Computed values

Q: What does GGA-PBEsol give for Zn on the Mg site (Zn_Mg) in MgPtO₃ (R3c) (1 out of 8)?
A: The 50th-percentile optical transition energy is 3.543 eV.

Task: estimate the mBJ result for Ge₂Mg₂S₃Te (Cm).
Answer: 50th-percentile optical transition energy 3.942 eV

Task: estimate the TPSS result for In₂S₃ (Cc).
Answer: 50th-percentile optical transition energy 5.496 eV

Q: What does GGA-PBEsol give for BaGeN2 (I-42d)?
A: The 50th-percentile optical transition energy is 6.164 eV.

Q: What does HSE12s give for Ra₂Na₃AgSi₂S₈ (P2)?
A: The 50th-percentile optical transition energy is 7.635 eV.

Q: What does GGA-PBEsol give for ScVO₄ (Cmcm)?
A: The 50th-percentile optical transition energy is 6.269 eV.

Q: What does DFT-LDA give for In on the Ga site (In_Ga) (site 3 of 3) in Ga₅AlN₅As (P3) (dopant: In, 20%)?
A: The 50th-percentile optical transition energy is 5.631 eV.

Q: What does vdW-DF2 give for VS₂H (R3m)?
A: The 50th-percentile optical transition energy is 3.210 eV.

Q: What does B3PW91 give for Ge₈Se₂TeS₅ (Cm) (remark: doubtful)?
A: The 50th-percentile optical transition energy is 2.844 eV.

Task: estimate the rev-vdW-DF2 result for AgGaP2Se6 (C2).
Answer: 50th-percentile optical transition energy 3.620 eV

Q: What does r²SCAN give for Mg₃SnSSe₃ (Cm)?
A: The 50th-percentile optical transition energy is 4.809 eV.

Task: estimate the HSE06+BSE result for BeHg₂PbS₄ (P-42m).
Answer: 50th-percentile optical transition energy 4.213 eV

Task: estimate the GGA-PBEsol result for RbTl₂TaSe₄ (I-42m).
Answer: 50th-percentile optical transition energy 4.174 eV

Task: estimate the HSE result for La₄SOSe₄ (Amm2).
Answer: 50th-percentile optical transition energy 5.705 eV

Q: What does sX-LDA give for PtSiS₃ (C2/m)?
A: The 50th-percentile optical transition energy is 6.749 eV.

Task: estimate the GGA-PBEsol result for SrTeV₂O₈ (C2/m).
Answer: 50th-percentile optical transition energy 5.563 eV